Computed values

Task: estimate the PBEsol result for CsLiZrBr4Cl2 (space group C2).
Answer: frequency of the lowest Γ-point optical mode (negative values denote imaginary frequencies) 23.81 cm⁻¹, one-third of the trace of the high-frequency dielectric tensor 3.071 and n∞ (orientational average) 1.753

Task: estimate the PET-OMAD-S (machine-learned potential) result for NiAs-type SnCu.
Answer: frequency of the lowest Γ-point optical mode (negative values denote imaginary frequencies) 117.2 cm⁻¹

Q: What does PBEsol give for MgCd2WO6 (space group #146) (at 10 GPa)?
A: The frequency of the lowest Γ-point optical mode (negative values denote imaginary frequencies) is 35.02 cm⁻¹, the one-third of the trace of the high-frequency dielectric tensor is 5.584, the n∞ (orientational average) is 2.363 and the optical birefringence (extraordinary minus ordinary) is -0.043.

Q: What does HSE06+D3 give for Br2ICl (space group #12)?
A: The frequency of the lowest Γ-point optical mode (negative values denote imaginary frequencies) is -78.58 cm⁻¹.

Task: estimate the HSE06 result for YScSi (space group P4/nmm).
Answer: frequency of the lowest Γ-point optical mode (negative values denote imaginary frequencies) 121.5 cm⁻¹

Q: What does BEEF-vdW give for CrS (space group #194) (fixed CrSe cell)?
A: The frequency of the lowest Γ-point optical mode (negative values denote imaginary frequencies) is 90.16 cm⁻¹.

Q: What does MACE-MPA-0 (machine-learned potential) give for L10 NiFe (+3% [100] uniaxial strain, lateral dimensions fixed)?
A: The frequency of the lowest Γ-point optical mode (negative values denote imaginary frequencies) is 159.6 cm⁻¹.

Q: What does PBEsol give for TiIr (space group #65) (-0.75% (001) biaxial strain)?
A: The frequency of the lowest Γ-point optical mode (negative values denote imaginary frequencies) is 103.4 cm⁻¹.